First-principles data

[LDA] δ-TiN (remark: doubtful: it includes the strain energy of another functional's geometry): formation enthalpy = -2.2 eV/atom [expt.: formation enthalpy -334.4 kJ/mol (298 K)]
[PET-OMAD-S (machine-learned potential)] trigonal Sr2Br2ClI (space group P3m1, #156): volume = 45 Å3/atom
[PBE] cubic TiHfSrBaO6 (space group F-43m, #216), Y_Ba, sublattice concentration 1/4: theoretical largest spacing between adjacent energy levels near the Fermi level = 2.714 eV, theoretical energy separation between the highest filled and lowest empty states = 0.000 eV
[PW91] trigonal In2AgNiPd (space group P3m1, #156), (11-20) face, 6.5 Å thick: work function = 4.2 eV
[GFN1-xTB (tight binding)] AlGa3N4 (space group Cm): volume = 13 Å3/atom
[PBE] orthorhombic InSc3YN5 (space group Imm2, #44), (010) face, 4.6 Å thick (remark: doubtful: it includes the strain energy of another functional's geometry): specific surface energy = 0.9 J m-2
[PBE+D3] cotunnite-type CaH2 (space group Pnma), (100) surface, 8.9 Å film: E_vac − E_VBM = 5.7 eV
[SCAN] InScO3 (space group C2/m): theoretical bandgap = 3.5 eV
[PET-OMAD-S (machine-learned potential)] monoclinic Ti2ZrHfGe4Si4 (space group C2, #5): formation enthalpy = -0.6 eV/atom
[HSE06] Hf4SeS3Te4, atomically thin sheet: theoretical bandgap = 0.3 eV
[PBEsol] CrGeTe2 (space group Pnnm), (001) surface, 4.0 Å film: average nearest-neighbor distance = 2.711 Å, distance between the top and bottom atomic planes of the slab = 2.062 Å, minimum nearest-neighbour distance = 2.703 Å
[r²SCAN] hexagonal ordered Si0.5Sn0.5 (space group P6_3mc, #186), (10-10) face, hydrogen-terminated film, 11.0 Å thick: E_vac − E_VBM = 4.6 eV
[PBE] CdZnO2 (space group Pmn21), (010) surface, 18.3 Å film (remark: doubtful: it includes the strain energy of another functional's geometry): specific surface energy = 1.9 J m-2
[r²SCAN] 4H-SiC (space group P63mc), (10-10) surface, 8.0 Å film, hydrogen-capped: surface formation energy with respect to the bulk and H2 molecules = -0.011 J m-2
[PBEsol] cubic Al3Cu (space group Pm-3m, #221): electronic density of states near the Fermi level (within about 0.2 eV) = 0.351 states/eV per atom, Fermi velocity averaged over the Fermi surface = 12.81 10⁵ m/s
[LDA] PbO (space group Pmn21), sheet, 4 layers: E_vac − E_CBM = 3.2 eV
[r²SCAN] beta-HgS (space group F-43m, #216), (110) face, 22.9 Å thick: E_vac − E_CBM = 5.4 eV
[PBE] hexagonal VHfN2 (space group P-6m2, #187): theoretical bandgap = 0.0 eV
[PBEsol] monoclinic GaAlO3 (space group C2/m, #12): volume = 10 Å3/atom
[PBEsol] W3S4Se2, atomically thin sheet (remark: doubtful): E_vac − E_CBM = 4.0 eV
[PBEsol] tetragonal AgO (space group P4_2/mmc, #131): cell parameter a = 3.227 Å, c-axis lattice parameter = 5.477 Å
[PBE+D3(BJ)] monoclinic ordered Cd0.5Zn0.5Cl2 (space group C2/m, #12), atomically thin sheet, 2 layers thick: energy of cleavage = 0.2 J m-2
[PBEsol] double perovskite ReBa2LiO6, (110) face, 11.4 Å thick: average nearest-neighbor distance = 2.061 Å, distance between the top and bottom atomic planes of the slab = 11.06 Å, minimum nearest-neighbour distance = 1.788 Å
[PBE0] Zn2SiO4 (space group Pbam), (010) surface, 9.4 Å film: E_vac − E_CBM = 2.4 eV
[r²SCAN+rVV10] rhombohedral Zn3CdMg2O6 (space group R3, #146): formation enthalpy = -2.0 eV/atom
[PBE] AgInSn (space group P3m1), (11-20) surface, 6.8 Å film: work function = 4.1 eV
[rev-vdW-DF2] BaAl2Te4 (space group I422), (100) surface, 4.2 Å film: E_vac − E_CBM = 3.3 eV
[PBEsol] monoclinic AlBNP (space group Cm, #8), (010) face, 4.6 Å thick: average nearest-neighbor distance = 1.694 Å, distance between the top and bottom atomic planes of the slab = 3.984 Å, minimum nearest-neighbour distance = 1.435 Å
[PBEsol] monoclinic ordered Hg0.5Zn0.5O (space group C2, #5): volume = 14 Å3/atom
[PET-OMAD-S (machine-learned potential)] orthorhombic WV2Ge6 (space group C222, #21), (001) face, 13.3 Å thick: specific surface energy = 1.4 J m-2
[SevenNet-l3i5 (machine-learned potential)] orthorhombic NiRuGeSi (space group Pmn2_1, #31), (010) face, 5.5 Å thick: specific surface energy = 1.7 J m-2
[MACE-MPA-0 (machine-learned potential)] tetragonal Ta2ScLaO8 (space group I-4, #82): volume = 13 Å3/atom